First-principles data

We ran r²SCAN+U on Fe3 O4 (I4₁/amd) and found that its formation energy per atom is -1.64 eV atom⁻¹. As measured, Fe3 O4 (magnetite, α, Fd-3m) has a formation enthalpy of -1118.4 kJ/mol (298 K).

When Cl1 Hg1 (P6₂) is calculated with r²SCAN+rVV10, the formation energy per atom is -0.72 eV atom⁻¹. In the lab, Hg2Cl2 (I4/mmm) shows a formation enthalpy of -262 kJ/mol, or -0.679 eV/atom (calorimetry).

When Cd2 Hf9 Li3 Mg4 (R3) is calculated with r²SCAN, the formation energy per atom is 0.17 eV atom⁻¹.

We ran r²SCAN on Ba1 O6 Pb1 Se1 Si1 (P1) and found that its formation energy per atom is -2.19 eV atom⁻¹.

We ran r²SCAN on Be1 Ga1 Os2 V4 (Pm) and found that its formation energy per atom is -0.34 eV atom⁻¹.

When Ac4N2S3 (C2/m) is calculated with r²SCAN, the formation energy per atom is -2.10 eV atom⁻¹.

When MnO(OH)·2H₂O (P2₁) is calculated with r²SCAN+rVV10, the formation energy per atom is -1.31 eV atom⁻¹.

We ran r²SCAN on Fe2 Mn3 Se6 (C2) and found that its formation energy per atom is -0.65 eV atom⁻¹.